DFT results

LDA gives InBiO4 [P2/c] (+1.5% biaxial strain in the (001) plane) a strain energy E_s of 4.148 meV/atom and an average in-plane stress (tensile positive) of 3.335 GPa. GGA-PBEsol gives tetragonal magnesium zirconium nitride MgZrN₂ [No. 141] a volume per atom of 11.3 Å³/atom. DD-r²SCANH predicts that cubic ordered Hf₀.₇₅Ti₀.₂₅RhSb [No. 215] has a calculated VBM–CBM gap of 1.55 eV. GGA-PBEsol predicts that tetragonal ordered Sc₀.₂₅In₀.₂₅Al₀.₅N [No. 115] (+1.6% (001) biaxial strain) has a volume per atom of 12.6 Å³/atom.